r2SCAN+rVV10 run on As3Se2 (No. 166) finished: mean Bader charge on arsenic atoms = 0.26 e, mean Bader charge on selenium atoms = -0.39 e
r2SCAN+rVV10 run on Ge4As2Te7 (No. 166) finished: slope of E_g versus pressure = -55.2 meV/GPa, calculated ∂E_g/∂(ln V) = 2.16 eV, calculated direct band gap deformation potential ∂E_g,dir/∂ln V = 4.74 eV, bulk modulus (K) = 39.2 GPa
r²SCAN run on NaYVO4F (No. 12) finished: nearest-neighbour V–O distance = 1.69 Å, nearest-neighbour Y–F distance = 2.25 Å, nearest-neighbour Na–F distance = 2.52 Å
r2SCAN+rVV10 run on AuAsTe (No. 8) finished: unscreened Drude ħω_p = 5.40 eV, lowest of the three principal unscreened plasma energies = 4.22 eV, lowest volume plasmon energy E_p = 12.23 eV, negative of the ratio of the real to the imaginary part of the permittivity at 633 nm = 0.49, percentage of solar radiation absorbed by an opaque slab = 33 %, light transmittance τ_v of a 10 nm layer = 26 %
HSE run on RbSeS2 (No. 1) finished: calculated E_g^dir = 2.02 eV, calculated E_g (with SOC) = 1.98 eV
r2SCAN+U run on alpha-Na2NpO4 finished: zz component of the Na electric-field-gradient tensor in its principal axis system = -0.57 ×10²¹ V/m², electric field gradient asymmetry η at the sodium nucleus = 0.15, magnitude of the Na quadrupole coupling constant = 1.43 MHz, frequency of the uppermost Na NQR line = 0.715 MHz
r²SCAN run on strontium nickel copper phosphide (Sr2Ni3CuP4) (No. 115) finished: calculated band gap = 0.00 eV
r²SCAN run on titanium indium carbide (Ti9In3C2) (No. 164) finished: nearest-neighbour Ti–C distance = 2.12 Å, nearest-neighbour Ti–In distance = 2.98 Å
r²SCAN run on PtAuBi intermetallic (No. 216), 197Au Mössbauer resonance finished: quadrupole splitting (QS) at the Au site = 0.00 mm/s
r²SCAN run on silver gold germanide (Ag2Au3Ge) (No. 65) finished: ε_2^inter(3 eV) = 8.1, ε_2^inter(5 eV) = 5.0
r²SCAN run on Au5GaAl intermetallic (No. 74) finished: reflectivity (450 nm) = 69 %, reflectivity (550 nm) = 77 %, reflectivity (633 nm) = 81 %, reflectivity (650 nm) = 82 %
r2SCAN+rVV10 run on K3YSb2Te6 (No. 12), 121Sb Mössbauer resonance finished: chemical isomer shift of antimony with respect to InSb = -7.24 mm/s, Sb quadrupole interaction eQV_zz = 0.47 mm/s, zz component of the Sb electric-field-gradient tensor in its principal axis system = -1.08 ×10²¹ V/m², electric field gradient asymmetry η at the antimony nucleus = 0.02